Calculated properties

Compound  Symmetry  Case  Functional  Result
BaRhAs2  R-3m  -  PBEsol  lowest optical phonon at the zone centre (negative if imaginary) 99.28 cm⁻¹; resistivity from phonons at 300 K (in the basal plane) 25.10 μΩ cm; resistivity from phonons at 300 K (along c) 59.33 μΩ cm; electron-phonon coupling constant λ 0.477; electrons' mean free path at 300 K 6.134 nm
ordered Zn₀.₅Cd₀.₅O  P4/mmm  +1.2% uniaxial strain along [001]  PBEsol+U  lowest optical phonon at the zone centre (negative if imaginary) -190.7 cm⁻¹
AsCa₄ClSe₂  I4/mmm  -  r2SCAN  lowest optical phonon at the zone centre (negative if imaginary) 89.40 cm⁻¹; mean lattice thermal conductivity at 300 K 7.550 W/(m K); lattice thermal conductivity across the c axis at 300 K 8.811 W/(m K); lattice thermal conductivity along the c axis at 300 K 5.029 W/(m K); mean lattice thermal conductivity at 300 K with a single isotope of each element 7.783 W/(m K)
HMgPRa  P3m1  -  r2SCAN  lowest optical phonon at the zone centre (negative if imaginary) 120.2 cm⁻¹; mean electronic relative permittivity 6.678; long-wavelength refractive index (mean over directions) 2.584; birefringence (extraordinary less ordinary index) -0.071
Cu₈Ir  I4/mmm  +1.5% uniaxial strain along [110]  r2SCAN  lowest optical phonon at the zone centre (negative if imaginary) 123.0 cm⁻¹
B8 BaO  -  -3% biaxial strain in the (11-20) plane  r2SCAN  lowest optical phonon at the zone centre (negative if imaginary) 85.61 cm⁻¹
P₃Rb  I4/mcm  -  r2SCAN+D3(BJ)-ATM  lowest optical phonon at the zone centre (negative if imaginary) 14.37 cm⁻¹; mean electronic relative permittivity 4.776; long-wavelength refractive index (mean over directions) 2.185
CGe₃Pb₄  Amm2  -  PBEsol  lowest optical phonon at the zone centre (negative if imaginary) 21.41 cm⁻¹